Calculated properties

r²SCAN predicts that a Zn atom (bonded to 5 O; 3.05 Å from the defect) at interstitial H (charge -1; as H on metal; nearest metals Zn at 1.7 Å, In at 1.8 Å, Ga at 2.9 Å, Zn at 3.0 Å and In at 3.2 Å) in InGaZnO4 with an amorphous structure (remark: not checked against measurements; a learned potential made the glass; usually not the lowest form at this charge; includes a lasting rearrangement of the glass; without the cell's charged background, about 0.2 eV higher per unit of positive charge; with the core hole its sign may differ) has an initial-state Zn 1s core-level shift (CLS) from the mean Zn binding energy in the defect-free film of -0.24 eV and an initial-state ΔBE(Zn 1s) vs. the same atom without the defect of -0.26 eV.